Simulation summary

When zinc-blende germanium carbide (F-43m) is calculated with r2SCAN+rVV10, the volume per atom is 12 Å3/atom.

We ran PBEsol on a neutral vacancy on the fluorine sublattice in Mg3NF3 (Pm-3m) (28-atom cell) and found that its mean outward displacement of first-shell atoms from the defect site is 0.010 Å and its displacement d_max of the most displaced host atom is 0.027 Å.

We ran r²SCAN on carbon on the nitrogen site (next to 6 Ti) in ZrTi3Nb2N6 (P4/mmm) (4.17% C) and found that its electronic density of states near the Fermi level (within about 0.4 eV) is 0.409 states/eV per atom.

We ran LDA on PtNiGeSi(010) surface (Pmc21) (5.9 Å film) (remark: doubtful: it includes the strain energy of another functional's geometry) and found that its surface formation energy is 2.2 J/m².

We ran PBEsol on TiCoSi(010) surface (Pnma) (5.5 Å film) and found that its workfunction is 4.5 eV.

When a 2D slab of HfSn4S10 (C2/m) (1 layer) is calculated with optB88-vdW (remark: doubtful: the k-mesh, or the interpolation on it, may be too coarse), the EA is 5.9 eV.

When the (111) surface of cuprite-type Ag2O (Pn-3m) (5.4 Å film) is calculated with HSE06+D3(BJ)-ATM, the EA is 4.1 eV.

We ran PBEsol on the (110) surface of NiCuSe2S2 (P2/m) (5.8 Å film) and found that its surface formation energy is 0.3 J/m².

When Sr2GaSbO6(100) surface (I4/m) (5.5 Å film) is calculated with r2SCAN+D3(BJ), the VBM depth below vacuum is 5.4 eV.

When a neutral vacancy on the tantalum sublattice in ScTaInC (P-6m2) (32-atom cell, from the pure elements) is calculated with PBE (remark: doubtful: it includes the strain energy of another functional's geometry), the formation enthalpy is 4.6 eV.

When YScTa2O8 (P1) is calculated with GW (G0W0 from PBE), the theoretical band-gap energy is 5.2 eV.

When WMoTe4 (C2/m) is calculated with GLLB-SC, the theoretical min. direct gap is 1.260 eV.